Computed values

compound  symmetry  system  theory  remark  result
Zr3CN  R3c  +3% biaxial strain in the (0001) plane  DFT-LDA  -  density of states within about 0.2 eV of the Fermi energy 0.781 states/eV per atom
D022 vanadium trialuminide  -  -  r2SCAN meta-GGA  -  density of states within about 0.2 eV of the Fermi energy 0.214 states/eV per atom; mean Fermi velocity ⟨v_F⟩ 2.033 10⁵ m/s
tetragonal GaGeSbTe₄  I-4m2  using the ScGeSbTe₄ cell parameters  DFT (PBEsol)  -  density of states within about 0.2 eV of the Fermi energy 0.511 states/eV per atom
Ni4AgCuBi2  Pm  on the lattice of Ni4AgCuSn2  DFT (PBE)  -  density of states within about 0.2 eV of the Fermi energy 0.726 states/eV per atom
PtMoS4  P2/m  at 2 GPa  rev-vdW-DF2  -  density of states within about 0.2 eV of the Fermi energy 0.560 states/eV per atom
simple cubic bismuth  -  -  RPBE  -  density of states within about 0.2 eV of the Fermi energy 0.606 states/eV per atom
orthorhombic TaNbMoC₃  Imm2  -  DFT (PBEsol)  -  density of states within about 0.2 eV of the Fermi energy 0.410 states/eV per atom; free-carrier plasma energy averaged over all directions 5.761 eV; ρ_0λ averaged over transport directions 9.525 10⁻¹⁶ Ω m²
cubic Ca₆AuSiN₂  Fm-3m  using the Ca₆SiGeN₂ cell parameters  DFT (PBEsol)  -  density of states within about 0.2 eV of the Fermi energy 0.581 states/eV per atom; isotropic shear modulus μ (Hill approximation) 41.17 GPa; E_VRH 101.2 GPa; stiffness matrix element C11 119.2 GPa; stiffness matrix element C12 33.84 GPa; stiffness matrix element C44 40.18 GPa
tetragonal PdCu₂AuSn₂  I4mm  -  DFT (PBE)  -  density of states within about 0.2 eV of the Fermi energy 0.313 states/eV per atom
rhombohedral MnCoSn₂O₆  R3  biaxially strained by -3% in the (0001) plane  DFT (PBE)  not the ground state  density of states within about 0.2 eV of the Fermi energy 0.283 states/eV per atom; DOS spin polarization near E_F 15.34 %; maximum site-projected spin moment 4.373 μ_B; strain energy 20.89 meV atom⁻¹; average in-plane stress (tensile positive) -9.116 GPa
orthorhombic RuCoPtSi₆  Imm2  biaxially strained by -0.5% in the (100) plane  WC  -  density of states within about 0.2 eV of the Fermi energy 0.360 states/eV per atom
tetragonal Ce₂RuAlO₆  I4/m  -  DFT (PBE)  doubtful  density of states within about 0.2 eV of the Fermi energy 0.879 states/eV per atom; DOS spin polarization near E_F 99.41 %
orthorhombic TiVO₄  Cmmm  biaxially strained by +1.5% in the (100) plane  DFT (PBE)  -  density of states within about 0.2 eV of the Fermi energy 0.526 states/eV per atom; DOS spin polarization near E_F 99.88 %; maximum site-projected spin moment 0.961 μ_B; strain energy 7.381 meV atom⁻¹; average in-plane stress (tensile positive) 7.670 GPa
tetragonal BaZnCd₂O₄  P4/mmm  -  DFT (PBEsol)  -  density of states within about 0.2 eV of the Fermi energy 0.103 states/eV per atom
trigonal Sn₆O  P-31m  -  rev-vdW-DF2  -  density of states within about 0.2 eV of the Fermi energy 0.547 states/eV per atom
tetragonal Li₂PbNBi  P4mm  -  DFT (PBEsol)  -  density of states within about 0.2 eV of the Fermi energy 0.114 states/eV per atom
HfSnS4  Cmmm  -  AM05  doubtful  density of states within about 0.2 eV of the Fermi energy 0.075 states/eV per atom
niobium ditelluride  -  ultrathin sheet  DFT (PBEsol)  doubtful  density of states within about 0.2 eV of the Fermi energy 0.735 states/eV per atom
trigonal W₂Ru  P-3m1  -  DFT (PBE)  -  density of states within about 0.2 eV of the Fermi energy 1.278 states/eV per atom; mean Fermi velocity ⟨v_F⟩ 4.046 10⁵ m/s
cubic V₆AuSi  Pm-3  -  DFT (PBE)  -  density of states within about 0.2 eV of the Fermi energy 1.535 states/eV per atom; DOS spin polarization near E_F -1.24 %; maximum site-projected spin moment 0.276 μ_B
Au2PCl  R3m  -  PBEsol+D4  -  density of states within about 0.2 eV of the Fermi energy 0.294 states/eV per atom; mean Fermi velocity ⟨v_F⟩ 5.676 10⁵ m/s
tetragonal LaRu₂Ge₂  I4/mmm  -  DFT (PBEsol)  -  density of states within about 0.2 eV of the Fermi energy 0.461 states/eV per atom
ZrN  P63/mmc  -0.5% biaxial strain in the (0001) plane  r2SCAN meta-GGA  -  density of states within about 0.2 eV of the Fermi energy 0.268 states/eV per atom
orthorhombic mercury sulfide  Cmcm  -  vdW-DF2  -  density of states within about 0.2 eV of the Fermi energy 0.301 states/eV per atom; mean Fermi velocity ⟨v_F⟩ 3.539 10⁵ m/s